Rh4AgZn5 (space group P4/mmm) by r2SCAN meta-GGA → V/N 14 Å³/atom
monoclinic AuPd2Pt3 (space group C2/m, no. 12) by r2SCAN meta-GGA → V/N 16 Å³/atom
monoclinic AsSc4SeTe2 (space group P2/m, no. 10) by r2SCAN meta-GGA → V/N 23 Å³/atom
monoclinic Br5Li2Mn (space group Cm, no. 8) by r2SCAN+U+rVV10 → V/N 26 Å³/atom
monoclinic Mn2NiTe4 (space group C2/m, no. 12) by r2SCAN meta-GGA → V/N 24 Å³/atom
monoclinic GaPSc4Se2 (space group P2/m, no. 10) by r2SCAN meta-GGA → V/N 20 Å³/atom
orthorhombic Ag2Sc (space group Cmcm, no. 63) by r2SCAN meta-GGA → V/N 19 Å³/atom
hexagonal CMgSc2 (space group P63/mmc, no. 194) by r2SCAN meta-GGA → V/N 19 Å³/atom
tetragonal CaP2Pt4 (space group P42/mnm, no. 136) by r2SCAN meta-GGA → V/N 16 Å³/atom
orthorhombic Al4CaRh (space group Pmma, no. 51) by r2SCAN meta-GGA → V/N 18 Å³/atom
monoclinic C6Nb5Ti (space group C2/m, no. 12) by r2SCAN meta-GGA → V/N 11 Å³/atom
cubic Co2Mg11 (space group I-43m, no. 217) by r2SCAN meta-GGA → V/N 20 Å³/atom
trigonal NpO6PbZr (space group P-31c, no. 163) by r2SCAN meta-GGA → V/N 16 Å³/atom
orthorhombic ClH3O3Zn2 (space group Pnma, no. 62) by r2SCAN meta-GGA → V/N 11 Å³/atom
Ge3As4 (space group P-43m) by r2SCAN meta-GGA → V/N 23 Å³/atom
ZnMn4Se8 (space group F-43m) by r2SCAN meta-GGA → V/N 22 Å³/atom
tetragonal In6Pd4Sr (space group I-42m, no. 121) by r2SCAN meta-GGA → V/N 23 Å³/atom
Ba3SrRu2O9 (space group P-3m1) by r2SCAN meta-GGA → V/N 15 Å³/atom
tetragonal AlAuBaIn2 (space group I4mm, no. 107) by r2SCAN meta-GGA → V/N 26 Å³/atom
monoclinic Au2Ba4Bi5 (space group P2/m, no. 10) by r2SCAN+rVV10 → V/N 35 Å³/atom
tetragonal CuLa3Ru2 (space group P4/mmm, no. 123) by r2SCAN meta-GGA → V/N 23 Å³/atom
tetragonal Am2BeO7Si2 (space group P-421m, no. 113) by r2SCAN meta-GGA → V/N 13 Å³/atom
L10 NiPd by r2SCAN meta-GGA → V/N 13 Å³/atom
monoclinic O7P2VZn (space group P21/c, no. 14) by r2SCAN+U → V/N 11 Å³/atom
orthorhombic Ba3Ge3In8 (space group Immm, no. 71) by r2SCAN meta-GGA → V/N 28 Å³/atom
orthorhombic AuGe2Pd8 (space group Immm, no. 71) by r2SCAN meta-GGA → V/N 15 Å³/atom
monoclinic AgIr2Mg8 (space group C2/m, no. 12) by r2SCAN meta-GGA → V/N 18 Å³/atom
orthorhombic Ga11Sr3 (space group Immm, no. 71) by r2SCAN meta-GGA → V/N 21 Å³/atom
tetragonal AcCmV2O8 (space group I-4m2, no. 119) by r2SCAN meta-GGA → V/N 15 Å³/atom
monoclinic Ni3Rh2Ti4 (space group C2/m, no. 12) by r2SCAN meta-GGA → V/N 14 Å³/atom
As8Te3 (space group R-3m) by r2SCAN+rVV10 → V/N 24 Å³/atom
tetragonal Al3Ni2Ti (space group P4/mmm, no. 123) by r2SCAN meta-GGA → V/N 13 Å³/atom